DFT results

crystal & space group & system & method & computed band gap [eV] \\
\hline
(100) Cl4 Sr1 surface & P-1, #2 & 20.3 Å thick & PBEsol & 2.57 \\
Co2Pt & - & (110) film, about 7 Å thick ({100} on the underlying cubic axes) & HSE06 & 0.00 \\
Cr1 Ru2 & C2/m, #12 & - & r2SCAN & 0.00 \\
(0001) B1 La2 Pd6 surface & P-3m1, #164 & 21.2 Å thick & HSE06 & 0.00 \\